Simulation summary

| Formula | Case | Functional | Remark | Result |
|---|---|---|---|---|
| TiO2(101) (anatase, clean surface) | ordered monolayer of the sulfonic acid C10H5F17O3S (R-SO3H → RSO3* + H*, R = 1H,1H,2H,2H-perfluorodecyl, H* on a surface anion) | optB88-vdW on rev-vdW-DF2 geometries | not checked against measurements; a small difference, which magnifies errors | reaction energy per added molecule (on going from 2.07 to 2.58 per nm², negative if favourable) -3.6 eV; reaction energy per added molecule (on going from 2.58 to 3.45 per nm², negative if favourable) -2.9 eV |
| 2H-CdSe (P6₃mc) with Cl substituting for 2.78% of the Se, 4.9×10²⁰ cm⁻³ | periodic dopant array, charge state q = 0, cell fixed to the undoped r2SCAN+rVV10 lattice, no SOC | r²SCAN | not checked against measurements | Fermi level above the conduction band edge (undoped host with as many electrons in rigid bands) 1.096 eV; density of states at the Fermi level (undoped host with as many electrons in rigid bands) 1.1e+21 per eV per cm³ |